Calculated properties

According to HSE06, a Ti-for-Hf substitution neighboring a P-for-Si substitution in zircon-type HfSiO₄ (charge -3, spin 1, about C1 symmetry, nucleus: Si with 4 O at 1.60 to 1.63 Å, 3.49 Å from the atom with the most spin) (remark: the isotropic part lacks core polarization) has a weakest principal silicon-29 hyperfine coupling of -3.84 MHz, an intermediate-magnitude principal value of the ²⁹Si hyperfine tensor of -4.57 MHz and a ²⁹Si A-tensor eigenvalue of greatest magnitude of -5.40 MHz.
At the HSE06 level, a Be-for-Si substitution neighboring a B-for-C substitution in 4H-SiC (4H polytype, charge 0, spin 1/2, on the hexagonal site of Si and the quasi-cubic site of C, about Cs symmetry, nucleus: Si with 3 C at 1.87 to 1.90 Å and 1 B at 1.96 Å, 1.96 Å from the atom with the most spin, mean of 2 alike) (remark: this charge is never the stable one; probably depends on the cell's size; the isotropic part lacks core polarization) shows a weakest principal silicon-29 hyperfine coupling of -10.5 MHz, an intermediate-magnitude principal value of the ²⁹Si hyperfine tensor of 10.8 MHz and a ²⁹Si A-tensor eigenvalue of greatest magnitude of 11.6 MHz.
At the HSE06 level, C on Si's site next to Ti on Si's site in β-Si3N4 in P63/m (charge -3, spin 1/2, about C1 symmetry, nucleus: Si with 4 N at 1.67 to 1.76 Å, 3.03 Å from the atom with the most spin) (remark: the isotropic part lacks core polarization) shows a weakest principal silicon-29 hyperfine coupling of -23.9 MHz, an intermediate-magnitude principal value of the ²⁹Si hyperfine tensor of -24.4 MHz and a ²⁹Si A-tensor eigenvalue of greatest magnitude of -26.5 MHz.
According to HSE06, Sn at a substitutional site neighboring S at a substitutional site in Si-I (charge +1, spin 1/2, about C3v symmetry, nucleus: Si with 4 Si at 2.35 to 2.36 Å, 8.12 Å from the atom with the most spin, mean of 3 alike) (remark: probably depends on the cell's size; the isotropic part lacks core polarization) has a weakest principal silicon-29 hyperfine coupling of -9.41 MHz, an intermediate-magnitude principal value of the ²⁹Si hyperfine tensor of -9.42 MHz and a ²⁹Si A-tensor eigenvalue of greatest magnitude of -10.1 MHz.
At the HSE06 level, a P-for-Si substitution neighboring a B-for-Si substitution in Si₂N₂O in No. 36 (charge -1, spin 1/2, about C1 symmetry, nucleus: Si with 1 O at 1.63 Å and 3 N at 1.71 to 1.74 Å, 3.16 Å from the atom with the most spin) (remark: this charge is never the stable one; the isotropic part lacks core polarization) shows a weakest principal silicon-29 hyperfine coupling of -57.1 MHz, an intermediate-magnitude principal value of the ²⁹Si hyperfine tensor of -57.4 MHz and a ²⁹Si A-tensor eigenvalue of greatest magnitude of -68.0 MHz.